Calculations on polar o-HfO₂ co-doped on the cation sublattice with Si (6.25%) and Sn (6.25%) (zero pressure, single Hf₂₈Si₂Sn₂O₆₄ SQS realization, uniform (no nucleation or domain walls) switching via Pbcm with through-plane O displacement past the cations) with DFT (LDA) (remark: not checked against measurements; the polar phase is strongly distorted) yield an energy barrier for polarization reversal of 169.8 meV per formula unit, a ΔE(reversed − initial), same dopant site occupancy of -1.5 meV per formula unit and a Ps = ΔP/2 along the c axis of 84.8 μC cm⁻².
Calculations on the product complex of the gas-phase reaction MoO2(acac)2 + SiH(NH2)3 → MoH(O)2(acac) + Si(NH2)3(OC(CH3)(CHC(O)(CH3))) (singlet; second reactant: a molecular model of a hydride on nitride; surface modeled: silicon nitride; acac: acetylacetonate) with ωB97X-D3(BJ) yield a d(Si–O) for the bond formed by the reaction of 1.73 Å and a MBO(Si–O) for the bond formed during the reaction of 1.39.
With binary-encounter-Bethe (BEB) theory on G0W0 levels//ωB97X-D3(BJ), we obtain for gaseous SiMe3(CF3) (name: trimethyl(trifluoromethyl)silane) (remark: not checked against measurements) an E(σ_max) for electron-impact ionization of 86 eV.
With DFT-HSE06, we obtain for a substitutional N atom adjacent to a substitutional Zn atom in diamond cubic elemental silicon (Fd-3m, cubic) (spin magnetic moments of 1 and 0 μB in charge states 0 and -1, respectively) (remark: from an extrapolated curve; such barriers missed their lab check, and real ones can be far lower) a Marcus activation energy for electron capture by the defect in charge state 0 of 0.75 eV, a classical hole-capture energy barrier from the crossing of the configuration-coordinate curves, initial charge -1 of 0.03 eV and a Marcus barrier height for hole trapping at the defect with charge -1 of 0.01 eV.
With PBE0-D3(BJ) on r²SCAN+rVV10 geometries, we obtain for the reaction Al-O + H2 → Al-H + H-O of one molecule with one Al-O bond in glassy HfAl₂O₅ (one scissile bond of 1.8 Å selected for a low-lying transition state, with 4 O around the target Al and 3 Al around the leaving O, whose other bonds are at 120° and 131° to it) (remark: the same calculation in r2SCAN+rVV10 missed its lab check on reaction energies; a learned potential made the glass; other bonds change too; the search is unsure in glasses with a metal; includes a lasting rearrangement of the glass) an E(product) − E(empty glass) − E(free molecule) of 0.50 eV.
With rev-vdW-DF2, we obtain for an ordered monolayer of the carboxylic acid C13H23F3O2 (R-COOH → RCOO* + ½ H2, R = 12,12,12-trifluorododecyl) on adsorbate-free TiN(100) (remark: this kind of calculation missed its lab check) a SAM packing density with the lowest energy per adsorbate (3.2 vs 3.74 vs 4.48) of 4.48 molecules/nm².
With PBEsol on HSE06 geometries, we obtain for Al on the Hf site adjacent to La on the Hf site in m-hafnium dioxide (charge -1, spin 1/2, about C1 symmetry, nucleus: Hf with 7 O at 2.02 to 2.32 Å, 2.13 Å from the atom with the most spin) (remark: this charge is never the stable one; the isotropic part lacks core polarization) a ¹⁷⁷Hf Fermi contact hyperfine interaction of -16.6 MHz and a dipolar ¹⁷⁷Hf hyperfine coupling constant T (A∥ = a_iso + 2T) of -0.55 MHz.
Calculations on the etch step (*Ge)2(*GeBr)GeBr + HF(g) → (*Ge)2(*GeBr)GeF + HBr(g) (HF replacing Br) on Ge(100)-(2×1), with one Br on each dimer atom (1.28 nm² cell) with transition-state theory on HSE06-D3(BJ)//r²SCAN+rVV10 with a CCSD(T) cluster correction (remark: r2SCAN+rVV10 missed its lab check on barriers) yield a log10 of the forward rate per vacant site (s⁻¹) from the gas at a reactant partial pressure of 1 Torr and 25 °C of -17.6, a log10 of the forward rate per vacant site (s⁻¹) from the gas at a reactant partial pressure of 1 Torr and 250 °C of -8.8, a log10 of the forward rate per vacant site (s⁻¹) from the gas at a reactant partial pressure of 1 Torr and 600 °C of -3.9 and a base-10 logarithm of the first-order rate constant in s⁻¹ for reaction of the adsorbed reactant at 25 °C of -9.8.
With r²SCAN ΔSCF on r²SCAN+rVV10 geometries, we obtain for a C atom (in C9H24HfN3; bonded to 3 H and C; one of 3 alike) of the adsorbed product of the step O-H* + Hf(NEtMe)4 → O-Hf(NEtMe)3* + HNEtMe on hydroxylated monoclinic (-111) ZrO₂ with surface densities of 2.3 × 10¹⁴ cm⁻² terminal OH, 2.3 × 10¹⁴ cm⁻² bridging OH and 2.3 × 10¹⁴ cm⁻² H₂O (coverage 0.75 × 10¹⁴ cm⁻²) (remark: not checked against measurements; the product may have lower forms) a C 1s XPS chemical shift with respect to C bonded to 3 H and one C in gaseous tetrakis(ethylmethylamido)hafnium of -0.60 eV, an initial-state component of the C 1s core-level binding energy shift, referenced to C bonded to 3 H and C in isolated gas-phase Hf(NEtMe)4 of 0.26 eV and a final-state part of the C 1s binding-energy shift vs. C bonded to 3 H and C in gas-phase Hf(NEtMe)4 of -0.86 eV.
With DD-r²SCAN, we obtain for Ta on the In site in ZB indium(III) phosphide (spin magnetic moments of 1 and 2 μB in charge states +1 and 0, respectively) (remark: such barriers missed their lab check, and real ones can be far lower) a classical barrier for electron capture at charge state +1 (configuration-coordinate diagram) of 0.40 eV, a Marcus activation energy for electron capture by the defect in charge state +1 of 0.37 eV and a Marcus barrier height for hole trapping at the defect with charge 0 of 1.25 eV.
Calculations on the reaction CH3C(O)CHC(CH2)O* → CH2C(O)CHC(CH2)O* + H* on Al/Ru-terminated RuAl(110) with optB88-vdW//rev-vdW-DF2 (remark: not checked against measurements) yield a reaction energy with each species adsorbed separately of -0.07 eV.
With DFT-r2SCAN, we obtain for an O atom (bonded to 3 Ga and 1 Zn; to 2 Ga and 1 Zn without the defect; 3.96 Å from the defect) at interstitial H (charge +1; as a hydroxyl; nearest metals Zn at 2.4 Å, Ga at 2.4 Å, Ga at 2.6 Å, Zn at 2.6 Å and Ga at 2.8 Å) in amorphous Ga-Zn oxide (Ga:Zn = 2:1) (remark: not checked against measurements; a learned potential made the glass; includes a lasting rearrangement of the glass; without the cell's charged background, about 0.2 eV higher per unit of positive charge; with the core hole its sign may differ) an initial-state ΔBE(O 1s) vs. the O mean in the defect-free film of 0.28 eV and an initial-state ΔBE(O 1s) vs. the same atom without the defect of 0.17 eV.
Calculations on an O atom (bonded to 3 In and 1 Ga; 2.94 Å from the defect) at an O vacancy holding one H (charge -1; as H on metal; the missing O was bonded to 3 In and 1 Ga; nearest metals In at 2.1 Å, In at 2.2 Å, Ga at 2.5 Å, In at 2.7 Å and In at 3.6 Å) in amorphous In-Ga oxide (In:Ga = 3:1) with HSE06 on r²SCAN geometries (remark: such values missed their lab check; a learned potential made the glass; it may ionize in a larger cell; metals trap two of the electrons, and in HSE06 such forms are almost never as stable as charge +1) yield a ¹⁷O NMR quadrupolar coupling parameter C_Q of 2.09 MHz.
With r²SCAN+rVV10 on rescaled rev-vdW-DF2 geometries, we obtain for an interstitial hydrogen impurity just beneath the (10-11) face of ruthenium (energetically most favourable site 2.15–4.3 Å into the slab, at 1.5 H atoms per square nanometre) a dissociative absorption energy of gaseous H₂ per H atom (negative for exothermic uptake) of 0.27 eV.
With r²SCAN ΔSCF on r²SCAN+rVV10 geometries, we obtain for a C atom (in C3H9Si; bonded to 3 H and Si; one of 3 alike) of reacted SiMe3Cl (split into C3H9Si (on O) and Cl (on W)) on p(2×1)-O/W(110) (0.5 ML, threefold hollow) (coverage 0.88 × 10¹⁴ cm⁻²) (remark: its lab check passed, but had no case like this; other products may be lower) a BE(C 1s) relative to the Fermi edge with single-line experimental calibration of 284.11 eV.
Calculations on the gas-phase dissociation Ti(OMe)4(SMe2)⁺ → Ti(OMe)4 + Me2S⁺ with ωB97M-V//ωB97X-D3(BJ) (remark: not checked against measurements) yield a fragmentation energy at 0 K of 1.22 eV.
With DFT-HSE06, we obtain for Si-on-Al substitutional defect near the amorphous Al₂O₃/amorphous InGaZn₄O₇ heterointerface (interface 1, depth 0.8 Å into a-Al₂O₃, 4 oxygen neighbors) (remark: one site in one model; shallow levels aren't counted) a Fermi-level-independent charge state in the band gap of amorphous InGaZn₄O₇ of 1 e.
Calculations on the third transition state in the aqueous cleavage of the Si-N bond of Si(OSiH3)2(NH2)-NHSiH3 (a cluster model of silicon oxynitride) by water (helped by NH3) (3 further explicit waters, etchant at 1 mol/L, associative path; at this point: H transfer) with ωB97M-V/SMD//B3LYP-D4 yield a Wiberg index of the scissile Si–N bond to the leaving group of 0.76, an intrinsic atomic orbital (IAO) charge on the Si center of 1.78 e and a leaving-nitrogen IAO charge of -1.17 e.
With ωB97M-V//r²SCAN+rVV10, we obtain for the etch reaction SnF4(s) + 3 NH3(g) → SnF(NH2)3(g) + 3 HF(g) of solid SnF₄ (I4/mmm) (remark: only r2SCAN+rVV10 has a lab check's verdict) an overall reaction energy, normalised to the number of atoms removed of 3.24 eV.
Calculations on an O atom (bonded to N) of intact adsorbed NO on pristine Cu(100) (coverage 0.99 × 10¹⁴ cm⁻²) with RPBE ΔSCF on r²SCAN+rVV10 geometries (remark: not checked against measurements) yield an EB(O 1s) + Φ(adsorbate-free surface) − EB(O 1s of O bonded to 2 H in gas-phase H₂O) of -5.40 eV.
With LAK on r²SCAN geometries, we obtain for an O atom (bonded to 2 In and 1 Zn; 3.07 Å from the defect) at an O vacancy (charge 0; the missing O was bonded to 3 In; nearest metals In at 1.6 Å, In at 1.9 Å, In at 2.1 Å, In at 3.6 Å and In at 3.6 Å) in amorphous In-Zn-O with In:Zn = 5:1 (remark: such values missed their lab check; a learned potential made the glass) a ¹⁷O NMR quadrupolar coupling parameter C_Q of 2.03 MHz.
Calculations on the complex of RuH₂(PF₃)₄ with atomic chlorine that precedes the gas-phase abstraction yielding RuH(PF₃)₄ and HCl (S = 1/2) with ωB97X-D3(BJ) yield an entropy difference ΔS vs. free reactants (298 K, 1 bar) of -119.7 J/(mol K), a bond length d_Ru–Cl of the additional bond between the two reacting species of 2.84 Å, a Ru-Cl Mayer bond order (extra bond between the reactants) of 0.45, a bond length d_P–Cl of the additional bond between the two reacting species of 2.68 Å, a P-Cl Mayer bond order (extra bond between the reactants) of 0.28 and an overall charge on the first reactant's atoms by Hirshfeld (stockholder) partitioning of 0.27 e.
Calculations on interstitial N in CoSi (P213) (most stable site, N next to 2 Si and 3 Co, N taken from NH3 with release of H2) with DFT-r2SCAN (remark: not checked against measurements) yield a heat of solution without zero-point correction of 3.91 eV and a ZPE-corrected solution energy of 3.51 eV.
With DLPNO-CCSD(T)/CBS//B3LYP-D4 plus ωB97M-V/SMD solvation with no outer waters and a literature proton hydration energy, we obtain for the aqueous half-reaction [SnCl2(H2O)4]²⁺ + 2 e⁻ ⇌ [SnCl2(H2O)] + 3 H2O (remark: the same calculation in ωB97M-V/SMD missed its lab check; the method's mean absolute error on like measurements is 0.29 V) a standard-state reduction potential referenced to SHE of 0.88 V.